URh2B2C in #69
functional: PET-OMat-S (machine-learned potential)
volume: 12 Å³/atom

IrSbP in #14
functional: DFT-r2SCAN
volume: 19 Å³/atom

Zr3VS8 in #166, two-dimensional structure, thickness 1 layer
functional: r2SCAN+rVV10
energy of formation: -1.6 eV/atom

CsCl-type RuSi in #221, Re on the Si site, sublattice concentration 1/16
functional: LDA (VWN)
density of states within about 0.4 eV of the Fermi level: 0.315 states/eV per atom
spin polarisation near the Fermi level: 11.13 %
net spin moment of the cell: 2.022 μB
largest spin moment on one atom: 1.200 μB